Calculated properties

DFT (PBEsol) run on Cl3Cr2F3, 2D slab finished: maximum spin magnetic moment on a single atom = 2.714 Bohr magnetons
DFT (r2SCAN) run on O7Pt2V2 in Fd-3m finished: maximum spin magnetic moment on a single atom = 1.910 Bohr magnetons
DFT (PBE) run on perovskite F3MnRb in Pm-3m finished: maximum spin magnetic moment on a single atom = 4.843 Bohr magnetons
DFT (PBE) run on La2Ni12P7 in P-3 finished: maximum spin magnetic moment on a single atom = 0.000 Bohr magnetons